HSE gives the (100) surface of Zn2SnGeAs4 (I-4) (8.6 Å film) a surface energy σ of 0.87 J/m^2.
MACE-MPA-0 (machine-learned potential) gives the (100) face of monoclinic La$_2$PtGa (P2$_1$/m, #11) (11.4 Å film) a surface energy σ of 0.72 J/m^2.
MS-B86bl gives the (10-10) face of hexagonal LaRuZn (P-62m, #189) (12.0 Å film) (remark: doubtful: it includes the strain energy of another functional's geometry) a surface energy σ of 1.08 J/m^2.
Measurements on Au (Fm-3m) find a mean surface energy of 1.39 J/m² (at the melting point). EAM (force field) gives the (0001) surface of Au (Fm-3m) (9.8 Å film) a surface energy σ of 0.79 J/m^2.
HSE gives the (10-10) face of hexagonal Ca$_2$RhZn$_3$ (P6$_3$/mmc, #194) (9.2 Å film) (remark: doubtful: it includes the strain energy of another functional's geometry) a surface energy σ of 0.72 J/m^2.
GGA-PBEsol predicts that the (001) surface of CuTa2O6 (P-1) (11.9 Å film) (remark: not the ground state) has a surface energy σ of 1.36 J/m^2.
HSE predicts that the (11-20) face of rhombohedral Ba$_2$PI (R-3m, #166) (9.4 Å film) has a surface energy σ of 0.51 J/m^2.
r²SCAN predicts that the (010) face of monoclinic BaPt$_2$GeBi (P2$_1$/m, #11) (9.3 Å film) has a surface energy σ of 0.65 J/m^2.
vdW-DF-cx predicts that the (010) face of monoclinic Ga$_2$AlP$_3$ (Cc, #9) (17.3 Å film) (remark: doubtful: it includes the strain energy of another functional's geometry) has a surface energy σ of 1.09 J/m^2.
GGA-PBEsol gives the (010) surface of Sr2Sc2O5 (C2/m) (6.2 Å film) a surface energy σ of 0.98 J/m^2.
HSE gives the (100) face of monoclinic V$_5$Ru$_2$ (C2/m, #12) (9.3 Å film) (remark: doubtful: it includes the strain energy of another functional's geometry) a surface energy σ of 3.49 J/m^2.
SevenNet-0 (machine-learned potential) predicts that the (100) face of matlockite-type BaFI (P4/nmm, #129) (9.2 Å film) has a surface energy σ of 0.29 J/m^2.
vdW-DF2 gives the (100) face of tetragonal BaCuBiAs (P4/nmm, #129) (10.9 Å film) (remark: doubtful: it includes the strain energy of another functional's geometry) a surface energy σ of 0.39 J/m^2.
r²SCAN gives the (010) face of orthorhombic WRh$_2$ (Pnma, #62) (8.7 Å film) a surface energy σ of 2.74 J/m^2.
PBEsol+SOC gives the (001) surface of SrPo (Fm-3m) (6.8 Å film) (remark: doubtful: it includes the strain energy of another functional's geometry) a surface energy σ of 0.29 J/m^2.
PET-OMAD-S (machine-learned potential) gives the (100) face of tetragonal Na$_2$HgSnSe$_4$ (I-4, #82) (16.8 Å film) a surface energy σ of 0.18 J/m^2.